Computed values

GGA-PBE gives NaLiSiH6 (F-43m) a low-frequency dielectric constant of 9.

GFN1-xTB (tight binding) predicts that InGa6YN8 (P-42m) has a VRH shear modulus G of 35.63 GPa, an aggregate Young's modulus Y (VRH) of 95.02 GPa, a C11 of 134.0 GPa, a C12 of 73.20 GPa, a C13 of 77.24 GPa and a C33 of 132.3 GPa.

LDA gives AsGa₂P (#166) an electronic density of states near the Fermi level (within about 0.2 eV) of 0.460 states/eV per atom and a ⟨v_F⟩ of 8.381 10⁵ m/s.

r²SCAN+rVV10 gives HfTiI8 (P2) (+1% uniaxial strain along [010]) a calculated bandgap of 1.2 eV.

SevenNet-l3i5 (machine-learned potential) gives CaO₂Zn (#160) an enthalpy of formation of -2.0 eV atom⁻¹.

MACE-MPA-0 (machine-learned potential) gives AlBi₂O₆Ti (#123) (remark: without LO-TO splitting) an ω_max(Γ) of 615 cm⁻¹.

r²SCAN predicts that ClMn₂P (#8) (+2.4% biaxial strain parallel to (001)) has an electronic density of states near the Fermi level (within about 0.4 eV) of 0.395 states/eV per atom and a largest on-site spin moment of 3.653 μB.

PBEsol+D3(BJ) predicts that As₂BIn (#115) (+4.5% biaxial strain parallel to (001)) has an average volume per atom of 20 Å³ per atom.